Computed values

## Pt2Sr3 (R-3)
r²SCAN results
colour parameter L*: 69
a* (CIELAB colour): 1
CIELAB b*: 2
chroma in the CIE L*a*b* colour space: 2

## Ge3S14Y6 (P3)
r²SCAN results
inverse volume compressibility: 57.1 GPa

## NiMn3Cm4O12 (P-1)
r2SCAN+U results
heat of formation: -2.79 eV/atom

## As2CoMn2Rh (Pm)
r²SCAN results
electron occupation of the 3d subshell per manganese atom: 5.6
DOS-weighted average of E − EF over occupied Mn 3d states: -3.32 eV
electron occupation of the 3d subshell per cobalt atom: 8.0
DOS-weighted average of E − EF over occupied Co 3d states: -1.96 eV
electron occupation of the 4d subshell per rhodium atom: 8.4
DOS-weighted average of E − EF over occupied Rh 4d states: -3.08 eV

## CrO6PaPd (P-31c)
r²SCAN results
electron DOS mass mde: 3.1 m_e
conduction-band effective DOS at 300 K: 1.4e+20 cm^-3
energy offset of the next same-spin conduction band: 0.10 eV
effective mass (holes): 8.1 m_e
mh* (DOS): 8.4 m_e
effective valence band density of states (300 K): 6.1e+20 cm^-3

## InLa3Mg3Pd2 (P-62m)
r²SCAN results
ratio of absorption cross-section to particle volume for a small sphere suspended in water at wavelengths of 400 to 700 nm: 21 μm²/μm³
ratio of absorption cross-section to particle volume for a small sphere suspended in water at wavelengths of 700 to 1350 nm: 5.0 μm²/μm³

## GaIn2Rh2 (Immm)
r²SCAN results
colour parameter L*: 73
a* (CIELAB colour): 5
CIELAB b*: 9
chroma in the CIE L*a*b* colour space: 10

## CdGeIrO6 (P-31c)
r²SCAN results
distance between the nearest germanium and oxygen atoms: 1.89 Å
distance between the nearest iridium and oxygen atoms: 1.93 Å
distance between the nearest cadmium and oxygen atoms: 2.31 Å

## H4O12S3Sr (P-1)
r2SCAN+rVV10 results
elastic constant C44: 13.9 GPa
elastic constant C55: 20.7 GPa
elastic constant C66: 37.2 GPa
elastic constant C14: -1.9 GPa
elastic constant C15: 0.6 GPa
elastic constant C16: 1.3 GPa

## CrCsCuSe2Te (P21/m)
r2SCAN+rVV10 results
copper site moment: -0.04 μ_B
chromium site moment: 2.87 μ_B
tellurium site moment: -0.06 μ_B

## Ba2BiLaO6 (R-3)
r²SCAN results
electron occupation of the 6s subshell per bismuth atom: 1.0
centroid of the occupied Bi 6s PDOS (E_VBM = 0): -7.75 eV
electron occupation of the 6p subshell per bismuth atom: 1.1
centroid of the occupied Bi 6p PDOS (E_VBM = 0): -3.19 eV
electron occupation of the 2p subshell per oxygen atom: 5.0
centroid of the occupied O 2p PDOS (E_VBM = 0): -1.16 eV

## Nb3NiRu2 (Cmmm)
r²SCAN results
EFG tensor eigenvalue Vzz for Ni: 2.70 ×10²¹ V/m²
electric field gradient asymmetry η at the nickel nucleus: 0.51
size of the Ni NMR quadrupolar coupling CQ: 10.6 MHz
highest nuclear quadrupole resonance frequency of nickel: 5.51 MHz

## Ni5Pt2 (C2/m)
r²SCAN results
V/N: 12.1 A^3/atom

## NiSiZn (Pnma)
r²SCAN results
plasma frequency ωp: 3.93 eV
vF,rms: 5.17 ×10⁵ m/s
figure of merit ρ0λ: 17.6 ×10⁻¹⁶ Ω m²
ħω_p,min: 3.50 eV
maximum plasma energy ħω_p: 4.33 eV
ρ0λ along the best axis: 15.7 ×10⁻¹⁶ Ω m²

## MgNpRb2S4 (P2/m)
r2SCAN+rVV10 results
mean Bader effective charge QB of Rb: 0.79 e
mean Bader effective charge QB of Mg: 1.71 e
mean Bader effective charge QB of Np: 2.05 e
mean Bader effective charge QB of S: -1.34 e

## C24H30B2N2O2 (P-1)
r2SCAN+rVV10 results
me*: 3.40 m_e